First-principles data

formula & space group & system & method & specific surface energy [J/m2] \\
\hline
orthorhombic HfSn$_2$O$_6$ & Pmmm & (113) surface plane & r²SCAN & 1.68 \\